Calculated properties

compound & symmetry & system & theory & remark & isotropic ¹⁷⁷Hf hyperfine coupling a [MHz] & axial ¹⁷⁷Hf hyperfine coupling b (A∥ = a + 2b) [MHz] \\
\hline
HfO2 (hafnium(IV) oxide) & Pca2_1 & H_i–Al_Hf pair, charge -1, spin 1/2, about C1 symmetry, nucleus: Hf with 7 O at 2.05 to 2.23 Å, 3.44 Å from the atom with the most spin & r2SCAN on HSE06 geometries & hardly checked against measurements for such a metal; this charge is never the stable one; the electron may be partly the host's own; the orbital term is left out, and may be large; the isotropic part lacks core polarization & 28.3 & -0.89 \\